DFT results

crystal	method	remark	activation enthalpy ΔH‡ at 298 K for the singlet pathway from isolated reactants [kJ mol⁻¹]
exchange reaction SiH(CH3)2(N(CH3)2) (g) + Al(CH3)3 (g) → Si(CH3)3(N(CH3)2) (g) + AlH(CH3)2 (g)	PBE0-D3(BJ)//ωB97X-D3(BJ)	not checked against measurements	56.1
gas-phase proton-transfer reaction Ta(CH3)2Cl2F + HF → Ta(CH3)Cl2F2 + CH4	PW6B95-D3(BJ)//ωB97X-D3(BJ)	the same calculation in ωB97M-V missed its lab check on activation energies	13.7